Calculations on the reaction Ti(CH3)2Cp2* → Ti(CH3)2(Cp)* + (Cp)* on Al-terminated Al3Ti(110) with harmonic transition-state theory on RPBE//rev-vdW-DF2 (remark: it probably has a faster way to split; only an estimate, as no saddle converged) yield a log10 of the backward rate constant in s⁻¹ (300 °C, per site at unit coverages) of -2.1 and a log10 of the reaction probability per collision from the gas (300 °C) of -21.7.